First-principles data

Calculations on C$_{16}$H$_{15}$BrN$_2$O$_2$ [#9] with r2SCAN+rVV10 shifted to the HSE06 gap yield a calculated energy difference ΔE (absorption onset minus band gap) of 0.00 eV, a direct absorption edge (α = 10 μm⁻¹) of 2.57 eV, an α at 589 nm (direct transitions only) of 0.00 per μm and a theoretical maximum power conversion efficiency of a 0.5 μm thick solar cell from direct absorption of 19.4 %.